DFT-r2SCAN gives the (10-17) facet of Mg4Nb2WO12 (#148) an ionization potential (IP) of 7.17 eV.
DFT-r2SCAN gives LiLuAl4C4 (P-3m1) an E_f of -0.35 eV/atom.
r2SCAN+rVV10 gives W3MoTe2Se6 (R3m) (temperature: 300) a lattice contribution to the thermal conductivity at 300 K, maximized over direction (Boltzmann equation, r2SCAN functional) of 27.09 W/m·K, an average lattice thermal conductivity κL at 300 K without isotope scattering (Boltzmann transport equation, r2SCAN) of 19.27 W/m·K, a four-phonon scattering rate of heat-carrying phonons normalized to their total rate at 300 K (Boltzmann equation, r2SCAN functional) of 2.0 %, a thermal-conductivity-weighted median phonon mean free path at 300 K from r2SCAN BTE calculations of 143.7 nm, a lattice thermal conductivity κa at 300 K from r2SCAN BTE calculations of 27.09 W/m·K and a κL along b at 300 K (r2SCAN, phonon BTE) of 27.09 W/m·K.
DFT-r2SCAN gives K3Na3CaMn12Ga4As12Te4 (#164) an E_f of -0.61 eV/atom.
DFT-PBEsol gives HoVB4 (P6/mmm) an E_f of -0.76 eV/atom.
Experiment gives CdTe (β, F-43m) a formation enthalpy of -100 kJ/mol. DFT-r2SCAN gives wurtzite cadmium telluride (#186) an E_f of -0.57 eV/atom.
r2SCAN+rVV10 gives CdIn2Cl6 (#149) a magnetic moment per atom of 0.00 Bohr magnetons per atom.
r2SCAN+DMFT at 600 K predicts that GeWO4 (#65) (double counting: following, kelvin: 600) has a relative DMFT spectral weight of the magnetic ions at the poorer gap edge (taken as 0 for no gap or a gap set by a wide band) of 0.00 %.
an optimally tuned hybrid (PBE-based) predicts that MgSc2O4 (#227) has a theoretical optimally tuned hybrid-functional separation between the lowest direct gap and the fundamental gap of 0.00 eV, a tuned fraction of short-range exact exchange of 28.9 % and a spread of the Wannier function used for tuning of 1.05 Å².
DFT-HSE06 predicts that Cs2Nd2(SeO3)(TeO3)I4 (#6) has an atomic volume of 29.0 Å3/atom.
r2SCANh gives Li2VO3 (#12) a highest magnetic moment on any atom of 0.77 Bohr magnetons, a net magnetization of 0.00 T and a lowest energy among non-FM spin configurations, referenced to FM of -10 meV per magnetic atom.
r2SCAN+rVV10 predicts that Hf2BBi (#194) has a calculated density of 12.60 g/cc, an E_compound − E_competing phases of -15 meV atom⁻¹, a cohesive energy of the solid of 6.16 eV/atom and a DOS(EF) of 0.46 per eV per atom.